ordered CuIn₀.₅Al₁.₅ in No. 115
functional: DFT-r2SCAN
nearest neighbours (Cu–Al): 2.49 Å
nearest neighbours (Cu–In): 2.60 Å

InSe₂ in No. 63
functional: DFT-r2SCAN
field gradient Vzz (In): 0.54 ×10²¹ V/m²
field gradient's asymmetry (In): 0.84
quadrupole coupling size (In): 10.1 MHz
highest NQR line (In): 1.58 MHz